DFT results

Calculations on an O atom (bonded to 2 Ga and 1 Zn; 3.60 Å from the defect) at an O vacancy (charge 0; the missing O was bonded to 1 Ga and 2 Zn; nearest metals Zn at 1.7 Å, Ga at 1.9 Å, Zn at 2.5 Å, Zn at 3.3 Å and Ga at 3.8 Å) in reduced-density amorphous InGaZnO₄ (ρ = 5.53 g cm⁻³) with LAK on r2SCAN geometries (remark: such values missed their lab check; a learned potential made the glass; it may ionize in a larger cell) yield an oxygen-17 quadrupolar coupling C_Q of 4.71 MHz.
Calculations on an O atom (bonded to 3 Ga at 1.89 to 2.00 Å) in amorphous Ga-Zn-O with Ga:Zn = 5:1 (non-defective cell, melt-quench realization 1) with LAK on r2SCAN geometries (remark: such values missed their lab check; a learned potential made the glass) yield an oxygen-17 quadrupolar coupling C_Q of 5.32 MHz.
Calculations on an O atom (bonded to 3 In and 1 Zn; 2.74 Å from the defect) at an O vacancy holding two H (charge +2; as one H on metal and a hydroxyl; the missing O was bonded to 4 In; nearest metals In at 2.0 Å, In at 2.3 Å, In at 2.4 Å, In at 2.7 Å and In at 3.6 Å) in amorphous phase of In-Ga-Zn-O with 2:1:1 cation stoichiometry with HSE06 on r2SCAN geometries (remark: such values missed their lab check; a learned potential made the glass) yield an oxygen-17 quadrupolar coupling C_Q of 3.03 MHz.
Calculations on an O atom (bonded to 2 In and 2 Zn; to 1 In and 2 Zn without the defect; 3.56 Å from the defect) at an O vacancy holding one H (charge -1; as H on metal; the missing O was bonded to 1 In, 1 Ga and 2 Zn; nearest metals Zn at 2.0 Å, Ga at 2.0 Å, In at 2.1 Å, Zn at 2.3 Å and Zn at 3.4 Å) in amorphous phase of In-Ga-Zn-O with 1:1:2 cation stoichiometry with LAK on r2SCAN geometries (remark: such values missed their lab check; a learned potential made the glass; it may ionize in a larger cell; metals trap two of the electrons, and in HSE06 such forms are almost never as stable as charge +1) yield an oxygen-17 quadrupolar coupling C_Q of 2.02 MHz.
Calculations on an O atom (bonded to 4 Zn; 3.83 Å from the defect) at interstitial H (charge -1; as a hydroxyl; nearest metals Zn at 2.4 Å, In at 2.4 Å, In at 2.8 Å, Zn at 3.0 Å and In at 3.0 Å) in amorphous In-Zn-O with In:Zn = 1:2 with LAK on r2SCAN geometries (remark: such values missed their lab check; a learned potential made the glass; it may ionize in a larger cell; metals trap two of the electrons, and in HSE06 such forms are almost never as stable as charge +1) yield an oxygen-17 quadrupolar coupling C_Q of 3.51 MHz.
With LAK on r2SCAN geometries, we obtain for an O atom (bonded to 2 In and 1 Ga; 3.50 Å from the defect) at interstitial H (charge +1; as a hydroxyl; nearest metals In at 2.5 Å, In at 2.6 Å, In at 2.8 Å, Ga at 3.1 Å and In at 3.1 Å) in amorphous phase of In-Ga-Zn-O with 4:1:1 cation stoichiometry (remark: such values missed their lab check; a learned potential made the glass) an oxygen-17 quadrupolar coupling C_Q of 4.40 MHz.
Calculations on an O atom (bonded to 1 In and 3 Ga at 1.94 to 2.28 Å) in amorphous phase of In-Ga-Zn-O with 1:4:1 cation stoichiometry (non-defective cell, melt-quench realization 2) with LAK on r2SCAN geometries (remark: such values missed their lab check; a learned potential made the glass) yield an oxygen-17 quadrupolar coupling C_Q of 1.39 MHz.
With LAK on r2SCAN geometries, we obtain for an O atom (bonded to 4 In; 3.95 Å from the defect) at interstitial H (charge +1; as a hydroxyl; nearest metals Zn at 2.4 Å, In at 2.6 Å, Ga at 2.7 Å, In at 3.1 Å and In at 3.1 Å) in amorphous In-Ga-Zn oxide (In:Ga:Zn = 3:1:1) (remark: such values missed their lab check; a learned potential made the glass) an oxygen-17 quadrupolar coupling C_Q of -1.71 MHz.
Calculations on an O atom (bonded to 1 Ga and 3 Zn; 3.56 Å from the defect) at interstitial H (charge -1; as H on metal; nearest metals Zn at 1.6 Å, Zn at 2.7 Å, Zn at 2.8 Å, Zn at 3.0 Å and Zn at 3.2 Å) in amorphous Ga-Zn-O with Ga:Zn = 1:5 with HSE06 on r2SCAN geometries (remark: such values missed their lab check; a learned potential made the glass; usually not the lowest form at this charge; includes a lasting rearrangement of the glass) yield an oxygen-17 quadrupolar coupling C_Q of -2.59 MHz.
With r2SCAN, we obtain for an O atom (bonded to 1 In, 1 Ga and 1 Zn at 1.86 to 2.09 Å) in amorphous phase of In-Ga-Zn-O with 2:2:1 cation stoichiometry (non-defective cell, melt-quench realization 6) (remark: such values missed their lab check; a learned potential made the glass) an oxygen-17 quadrupolar coupling C_Q of 2.88 MHz and an EFG asymmetry parameter η of 0.57.
Calculations on an O atom (bonded to 2 Ga and 1 Zn; 2.72 Å from the defect) at an O vacancy holding one H (charge +1; as H on metal; the missing O was bonded to 2 Ga and 2 Zn; nearest metals Ga at 1.7 Å, Zn at 2.5 Å, Zn at 2.7 Å, Zn at 3.4 Å and Ga at 3.6 Å) in amorphous Ga-Zn-O with Ga:Zn = 1:2 with HSE06 on r2SCAN geometries (remark: such values missed their lab check; a learned potential made the glass; includes a lasting rearrangement of the glass) yield an oxygen-17 quadrupolar coupling C_Q of 5.45 MHz.
With r2SCAN, we obtain for an O atom (bonded to 3 In; to 4 In without the defect; 3.94 Å from the defect) at interstitial H (charge -1; as a hydroxyl; nearest metals In at 2.7 Å, In at 2.7 Å, Ga at 2.9 Å, In at 3.0 Å and In at 3.0 Å) in amorphous In-Ga-O with In:Ga = 1:1 (remark: such values missed their lab check; a learned potential made the glass; metals trap two of the electrons, and in HSE06 such forms are almost never as stable as charge +1; the sign means little, as η is near 1) an oxygen-17 quadrupolar coupling C_Q of 3.14 MHz and an EFG asymmetry parameter η of 0.96.
Calculations on an O atom (bonded to 3 Ga; 3.70 Å from the defect) at interstitial H (charge -1; as a hydroxyl; nearest metals In at 2.6 Å, Ga at 2.6 Å, In at 2.8 Å, In at 2.8 Å and In at 3.1 Å) in amorphous In-Ga-O with In:Ga = 3:1 with LAK on r2SCAN geometries (remark: such values missed their lab check; a learned potential made the glass; it may ionize in a larger cell; metals trap two of the electrons, and in HSE06 such forms are almost never as stable as charge +1; includes a lasting rearrangement of the glass) yield an oxygen-17 quadrupolar coupling C_Q of 4.56 MHz.
With HSE06 on r2SCAN geometries, we obtain for an O atom (bonded to 3 In and 1 Zn; 3.50 Å from the defect) at interstitial H (charge -1; as H on metal; nearest metals In at 1.8 Å, In at 2.6 Å, In at 2.7 Å, In at 3.0 Å and In at 3.1 Å) in amorphous In-Zn oxide (In:Zn = 5:1) (remark: such values missed their lab check; a learned potential made the glass; usually not the lowest form at this charge; the sign means little, as η is near 1) an oxygen-17 quadrupolar coupling C_Q of -2.06 MHz.
With LAK on r2SCAN geometries, we obtain for an O atom (bonded to 1 In, 1 Ga and 2 Zn at 1.87 to 2.32 Å) in amorphous phase of In-Ga-Zn-O with 1:1:4 cation stoichiometry (non-defective cell, melt-quench realization 1) (remark: such values missed their lab check; a learned potential made the glass) an oxygen-17 quadrupolar coupling C_Q of 1.48 MHz.
With LAK on r2SCAN geometries, we obtain for an O atom (bonded to 1 In and 3 Zn at 1.90 to 2.17 Å) in amorphous phase of In-Ga-Zn-O with 5:1:6 cation stoichiometry (non-defective cell, melt-quench realization 4) (remark: such values missed their lab check; a learned potential made the glass) an oxygen-17 quadrupolar coupling C_Q of 1.70 MHz.